{"formula": "Ba4Ge3O10", "sg": "C2/c", "case": "face: (1 1 4)", "xc": "r2SCAN meta-GGA", "{114} Wulff area fraction [%]": 30}